DFT results

Calculations on Ni$_{5}$Co$_{4}$Se$_{8}$ in F$\bar{4}$3m with PBE yield a theoretical density of 6.71 g cm⁻³, an energy above the lowest-energy combination of other phases of 27 meV/atom, a cohesive energy of 4.08 eV/atom and a DOS at E$_{F}$ of 0.83 per eV per atom.

With PBE, we obtain for Nb$_{5}$AuGaB in Fmmm a theoretical density of 9.44 g cm⁻³, an energy above the lowest-energy combination of other phases of 70 meV/atom, a cohesive energy of 6.16 eV/atom and a DOS at E$_{F}$ of 0.67 per eV per atom.